DFT results

TaNbS6 (P-1) by r²SCAN+rVV10 → magnetic moment 0.0 Bohr magnetons per atom
Ca3AlAs3 (Pnma) by hybrid DFT (HSE06) → theoretical smallest direct band-gap energy E<sub>g</sub>,dir 1.35 eV